P6/mmm TaB2(10-12) on Fm-3m TaN(100) by r²SCAN+rVV10 -> W_sep 4.07 J/m², d_min (film–substrate) 2.16 angstrom, Φ(TaB2) − Φ(TaN) 0.94 eV
tetragonal BiOF(001) grown on rock-salt MgO(100) by r²SCAN+rVV10 -> W_sep 0.62 J/m², d_min (film–substrate) 2.10 angstrom, interfacial dipole energy 0.09 eV
Fm-3m NbC(100) on Fd-3m MgRh2O4(100) by r²SCAN+rVV10 (remark: this method failed a lab check: work of separation) -> W_sep 3.25 J/m²
film of LuSi on Si(001), with interfacial Er by r²SCAN with HSE06 band edges (remark: this method failed its lab check; 4f levels left out) -> electron injection barrier 0.26 eV, hole injection barrier 0.86 eV
film of Ti5Si3 on Si(001), with interfacial In by r²SCAN with HSE06 band edges (remark: this method failed its lab check) -> electron injection barrier 0.40 eV, hole injection barrier 0.72 eV
P63/mmc Ru(0001) on C2/m GaTe(20-1) by r²SCAN+rVV10 (remark: this method failed a lab check: work of separation) -> W_sep 1.14 J/m²
film of HfNi2Si2 on Ge(001) by r2SCAN -> interfacial energy 1.23 J/m²
film of K on SiGe(001) by r2SCAN -> interfacial energy -0.08 J/m²
film of Cu on AlGaN2(0001) by r2SCAN -> interfacial energy 1.70 J/m²
β-Al0.25In0.25Ga1.5O3/β-Al0.75In0.5Ga0.75O3 on a (010) β-Ga2O3 substrate by a dielectric-dependent hybrid+SOC (remark: this method failed a lab check: barrier for holes) -> Ev(β-Al0.25In0.25Ga1.5O3) - Ev(β-Al0.75In0.5Ga0.75O3) -0.021 eV
hexagonal SrCuAs(0001)/hexagonal MoS2(0001) interface by r²SCAN+rVV10 with HSE06 band edges -> Ev(SrCuAs) - Ev(MoS2) 1.18 eV, Ec(SrCuAs) - Ec(MoS2) 0.26 eV
tellurium substituting for nitrogen at the Pd(001)/GaN(0001) interface, 1.42×10¹⁴ per cm² by r2SCAN (remark: the cell has a built-in field; an idealized interface; this method failed its lab check on Si and Ge) -> electron injection barrier at the contact 1.10 eV, Schottky barrier height to p-type material, φBp 1.25 eV
F-43m CdS(110) on P-4m2 AlInAs2(112) [zincblende (110)], fit 2 by r²SCAN+rVV10 with HSE06 band edges (remark: not checked against measurements) -> Ev(CdS) - Ev(AlInAs2) -1.27 eV, Ec(CdS) - Ec(AlInAs2) -0.55 eV
PbTiO3/BaTiO3 on a (001) PbTiO3 substrate by a dielectric-dependent hybrid+SOC (remark: this method failed a lab check: barrier for electrons) -> Ec(BaTiO3) - Ec(PbTiO3) -0.110 eV
cubic TaN(100)/hexagonal CdS(11-20) interface by r²SCAN+rVV10 with HSE06 band edges (remark: this method failed a lab check: a barrier's change between two metals on one substrate) -> electron injection barrier 0.08 eV, hole injection barrier 2.11 eV
ZrO2–crystalline Nb interface, interfacial oxygen 4.5 nm⁻² by r2SCAN (remark: a learned potential made the glass; this method failed its lab check) -> metal gate effective work function 3.729 eV
Sb3Ir on amorphous Al2O3 by r²SCAN with HSE06 band edges (remark: a learned potential made the glass; doubtful) -> hole injection barrier 3.638 eV
orthorhombic MgTe2O5(110) grown on tetragonal CdSiAs2(101) by r²SCAN+rVV10 -> W_sep 0.39 J/m², d_min (film–substrate) 2.31 angstrom, interfacial dipole energy -0.15 eV
Al2O3–crystalline Mo3WC4 interface, interfacial oxygen 2 nm⁻² by r2SCAN (remark: a learned potential made the glass; this method failed its lab check) -> metal gate effective work function 4.965 eV
film of RhTe on ZnTe(001) by r²SCAN with HSE06 band edges (remark: this method failed its lab check) -> electron injection barrier 1.85 eV, hole injection barrier 0.11 eV
cubic FeCo(110) grown on rhombohedral CuGaO2(01-12) by r²SCAN+rVV10 (remark: this method failed a lab check: work of separation) -> W_sep 1.74 J/m²
trigonal HfSe2(0001)/tetragonal AlGaAs2(112) [zincblende (110)] interface by r²SCAN+rVV10 with HSE06 band edges -> Ev(HfSe2) - Ev(AlGaAs2) -0.38 eV, Ec(HfSe2) - Ec(AlGaAs2) -1.13 eV
orthorhombic Pd2B(010) grown on perovskite YScO3(001) by r²SCAN+rVV10 (remark: this method failed a lab check: work of separation) -> W_sep 1.46 J/m²
La0.5Bi0.5InO3/PbZrO3 on La0.5Bi0.5InO3(001) by a dielectric-dependent hybrid+SOC -> Ev(La0.5Bi0.5InO3) - Ev(PbZrO3) -0.188 eV, calculated energy gap of La0.5Bi0.5InO3 3.988 eV, calculated energy gap of PbZrO3 3.627 eV